Simulation summary

hydroxylated α-cristobalite SiO<sub>2</sub>(101) with 4.9 single silanols per nm², reaction Hf-O-H* + ZrCl4 → Hf-O-ZrCl3* + HCl (next cycle's ligand exchange; following O-H* + HfCl4 → O-HfCl3* + HCl and then O-HfCl3* + H2O → O-HfCl2(OH)* + HCl and then O-HfCl2(OH)* + H2O → O-HfCl(OH)2* + HCl and then O-HfCl(OH)2* + H2O → O-Hf(OH)3* + HCl; the grafted Hf is bonded to one O and one OH of the surface), 1.63 nm² slab cell / r2SCAN+rVV10 (remark: this method missed its lab check on barriers; a lower path may exist) / transition-state energy relative to the separated reactants -0.77 eV / reverse barrier from the adsorbed products 0.01 eV
amorphous Al2O3 with 7.2 OH per nm², reaction MoCl5 → MoCl4* + Cl* at a full inhibitor layer of methanesulfonic acid (bound by MeSO3H + OH* → CH3SO3* + H2O; 3.6 per nm²), 1.11 nm² cell / r2SCAN+rVV10 (remark: not checked against measurements; one patch of a glass that a learned potential made; the slab has a lower form) / transition-state energy relative to the separated reactants 1.53 eV / barrier height measured from the adsorbed state 2.68 eV / inhibitor-induced shift in transition-state energy (inhibited minus uninhibited surface, each at its best site) 3.29 eV
pristine Ru(0001), reaction [C4H9S]* + Ru(cymene)(chd) → [C4H9S]Ru(cymene)* + chd (Ru(cymene)(chd) = (1,3-cyclohexadiene)(p-cymene)ruthenium) at a full inhibitor layer of butanethiol (bound by BuSH → C4H9S* + ½ H2; 5.7 per nm²), less one molecule per cell,, lateral cell area: 1.57 nm² / r2SCAN+rVV10 (remark: not checked against measurements; from a constrained structure, not a true saddle; its electronic state is in doubt) / transition-state energy relative to the separated reactants 4.17 eV / barrier height measured from the adsorbed state 4.96 eV
β-Si<sub>3</sub>N<sub>4</sub>(0001), surface coverage 6.0 NH<sub>2</sub> nm⁻² and 6.0 NH nm⁻², reaction N-H* + ZrCl4 → N-ZrCl3* + HCl (first ligand exchange), 1.50 nm² slab cell / rev-vdW-DF2//r2SCAN+rVV10 (remark: r2SCAN+rVV10 missed its lab check on barriers; a higher saddle may lie on the way) / transition-state energy relative to the separated reactants -0.22 eV / activation energy of the reverse reaction starting from an intermediate 0.64 eV